First-principles data

pristine AlN(10-10), ordered monolayer of the alcohol C10H5F17O (R-OH → RO* + H*, R = 1H,1H,2H,2H-perfluorodecyl, H* on a surface anion)
functional: rev-vdW-DF2
remark: this kind of calculation missed its lab check
packing density with the lowest energy per molecule (out of 2.16, 2.59 and 3.24): 2.16 molecules/nm²

tetragonal WSi2 (#139), cadmium impurity atoms dissolved, Δμ_i ≤ 0 and vacancy E_f ≥ 0 as the only bounds on the rich limits, no limits from other compounds
functional: optB86b-vdW on r2SCAN geometries
remark: the same calculation in r2SCAN missed its lab check; may not be converged with the cell's size; this route is in doubt
equilibrium activation energy of diffusion by Si vacancies, from its most stable site (W-rich): 2.26 eV
equilibrium activation energy of diffusion by Si vacancies, from its most stable site (Si-rich): 2.73 eV